[WC] iron nickel zinc carbide (Fe2NiZnC) (space group P4/mmm): DOS near EF (about ±0.2 eV) = 0.789 states/eV per atom, degree of spin polarisation around EF = -24.49 %, maximum spin magnetic moment on a single atom = 1.528 μB